DFT results

When a substitutional Pt atom paired with interstitial Na (Pt_Si–Na_i) in c-Si (most favourable atomic arrangement for each defect charge) is calculated with r²SCAN (remark: the spin is unsure), the relaxation volume (charge 0) is 13.1 Å³, the slope of the formation energy with tensile biaxial strain in the (001) plane (charge 0, minimum over orientations) is -214 meV/%, the slope of the formation energy with tensile biaxial strain in the (001) plane (charge 0, maximum over orientations) is -43 meV/%, the slope of the formation energy with tensile strain under uniaxial stress along [110] (charge 0, minimum over orientations) is -134 meV/% and the slope of the formation energy with tensile strain under uniaxial stress along [110] (charge 0, maximum over orientations) is -20 meV/%. We ran PBEsol on HSE06 geometries on an O vacancy with added N (charge -1; 0.8 Å into the orthorhombic Hf0.5Zr0.5O2 from the interface; nearest its centre are N at 0.0 Å, Zr at 2.0 Å and Hf at 2.0 Å) in a stack of amorphous SiO2 with an orthorhombic Hf0.5Zr0.5O2(100) overlayer (remark: atoms' shifts narrowly missed their lab check; one small model of the interface; the alloy is an ordered stand-in) and found that its initial-state O 1s binding-energy shift caused by the defect (one atom 2.8 Å from the defect's centre) is -0.21 eV, its initial-state O 1s binding-energy shift caused by the defect (one atom 2.9 Å from the defect's centre, the lower in value of 2 sorts there) is -0.26 eV, its initial-state O 1s binding-energy shift caused by the defect (one atom 2.9 Å from the defect's centre, the higher in value of 2 sorts there) is -0.18 eV, its initial-state Si 2p binding-energy shift caused by the defect (one atom 2.9 Å from the defect's centre) is -0.22 eV, its initial-state O 1s binding-energy shift caused by the defect (one atom 3.0 Å from the defect's centre, the lower in value of 2 sorts there) is -0.24 eV and its initial-state O 1s binding-energy shift caused by the defect (one atom 3.0 Å from the defect's centre, the higher in value of 2 sorts there) is -0.12 eV. When orthorhombic Pca2_1 HfO2 with Al and Gd on 6.25% and 6.25% of the cation sites and compensating V_O on 3.12% of the O sites (relaxed lattice parameters and positions (zero stress), one Hf28Al2Gd2O62 SQS, no configurational averaging) is calculated with r2SCAN+rVV10 (remark: the polar phase is strongly distorted), the mean Born effective charge of Al is 3.31 e, the mean Born effective charge of Hf is 5.14 e, the mean Born effective charge of Gd is 4.00 e and the mean Born effective charge of O is -2.56 e. When the reaction N2O* → N2* + O* on Rh(111) precovered with 1.3 hfac per nm² (1.57 nm² cell, hfac: hexafluoroacetylacetonate) is calculated with rev-vdW-DF2 (remark: not checked against measurements), the reaction energy (each species adsorbed separately) is -2.65 eV. We ran r2SCAN-D4//ωB97X-D3(BJ) on the gas-phase protolysis Mo(N(CH3)2)4 + CH3CH(CH3)OH → Mo(CH3CH(CH3)O)(N(CH3)2)3 + HN(CH3)2 (remark: the same calculation in ωB97M-V missed its lab check on transition metals' reaction enthalpies) and found that its reaction enthalpy at 298 K is -21.9 kJ/mol. We ran r2SCAN+rVV10 on copper cluster (n = 6) on a bare InP(110) substrate (lowest-energy geometry found, no chemical reaction with the support) (remark: this method missed its lab check; may include a change of the surface itself; an atom lies within the surface; includes a change of depth between the clusters; rests on an intact structure that is metastable against reacting with the surface; the flat form isn't level) and found that its energy to split into adsorbed clusters of 4 and 2 atoms is 0.20 eV and its energy to split into adsorbed clusters of 3 and 3 atoms is 0.78 eV. When substitutional Pt on the Al site (Pt_Al) in Ga7AlAs8 [No. 216] (atomically ordered alloy) is calculated with r²SCAN (remark: the spin is unsure), the local moment on the Pt atom (charge -2, in its PAW sphere) is 0.33 μB. We ran GGA-PBEsol on TiO2 [No. 136] (rutile type, tensile loading in the [001] direction, transverse and shear stresses relaxed) (remark: past the first instability in r2SCAN) and found that its true tensile stress (at 1% tensile strain) is 3.78 GPa, its true tensile stress (at 2.5% tensile strain) is 8.95 GPa, its true tensile stress (at 5% tensile strain) is 16.5 GPa, its true tensile stress (at 7.5% tensile strain) is 22.8 GPa, its true tensile stress (at 10% tensile strain) is 28.2 GPa and its true tensile stress (at 12.5% tensile strain) is 32.7 GPa.